MgCp2 adsorbed on amorphous Al2O3 with 7.2 OH per nm², molecularly adsorbed at 0.90 per nm² / HSE06-D3//r2SCAN+rVV10 (remark: not checked against measurements; partly dissociated, with a bond stretched by over 18%; one small patch, and a learned potential made the glass; the surface is metastable, as it has a lower form; a bond of the surface opens) / adsorption energy (negative if bound): -1.85 eV
thiophene adsorbed on bare NiSi(010), in the setting Pnma, whose b is the shortest axis, molecularly adsorbed at 0.89 per nm² / r2SCAN+rVV10 (remark: not checked against measurements; the thin slab distorts; the surface is metastable, as it has a lower form) / adsorption energy (negative if bound): -2.31 eV